DFT results

compound & case & theory & remark & result \\
\hline
gaseous MoBr2(CO)3⁻ & doublet, anion of: dibromotricarbonylmolybdenum & ωB97X-D3(BJ) & - & shortest Mo–Br bond length (central atom to ligand) 2.549 Å; maximum Mo–Br distance (central atom to ligand) 2.564 Å; shortest Mo–C bond length (central atom to ligand) 1.925 Å; maximum Mo–C distance (central atom to ligand) 1.976 Å; bond angle ∠(Br–Mo–Br) 97 degrees; smallest Br–Mo–C valence angle 87 degrees \\
gaseous MoBr5⁺ & singlet, cation of: molybdenum pentabromide & ωB97X-D3(BJ) & a ground state's spin is unsure & shortest Mo–Br bond length (central atom to ligand) 2.273 Å; maximum Mo–Br distance (central atom to ligand) 2.361 Å; minimum bond angle θ(Br–Mo–Br) 86 degrees; maximum Br–Mo–Br valence angle 151 degrees \\